We ran DFT (PBEsol) on GaNi2As [Pmc21] and found that its volume is 13.2 Å³ per atom. When K6CTe [C2/m] is calculated with DFT (PBEsol) (remark: doubtful), the volume is 45.4 Å³ per atom. We ran DFT (PBEsol) on ScInN2 [P4/mmm] and found that its volume is 11.9 Å³ per atom. When ordered Ga0.5Al0.5P [Pmc21] is calculated with DFT (PBEsol), the volume is 20.3 Å³ per atom. We ran SevenNet-0+D3(BJ) (machine-learned potential) on Ti2PbCaO6 [Pmm2] and found that its volume is 13.0 Å³ per atom. We ran DFT (PBE) on Si4C3Ge [Cm] and found that its volume is 12.8 Å³ per atom. We ran MACE-MPA-0 (machine-learned potential) on CuZrSiP [P4/nmm] and found that its volume is 15.3 Å³ per atom. We ran DFT (PBEsol) on elpasolite-type InAgCs2F6 and found that its volume is 18.3 Å³ per atom. We ran r2SCAN meta-GGA on SnZrSr2O6 [P4/mbm] and found that its volume is 13.6 Å³ per atom. When Ta4Nb2CN2 [C2] is calculated with PET-OMat-S (machine-learned potential), the volume is 13.8 Å³ per atom. We ran MACE-MPA-0 (machine-learned potential) on Sc2CN [P4/mmm] and found that its volume is 12.3 Å³ per atom. When Sn4S5Se3 [P3m1] is calculated with MACE-MPA-0+D3(BJ) (machine-learned potential), the volume is 23.5 Å³ per atom. We ran DFT (PBE) on zinc-blende HfC [F-43m] and found that its volume is 16.1 Å³ per atom. When Mg6TeSeO12 [R-3] is calculated with MACE-MPA-0+D3(BJ) (machine-learned potential), the volume is 10.8 Å³ per atom. We ran r2SCAN meta-GGA on Li2TaNbO6 [R3] and found that its volume is 10.5 Å³ per atom. When AsAlO3 [R3m] is calculated with MACE-MPA-0 (machine-learned potential), the volume is 12.0 Å³ per atom.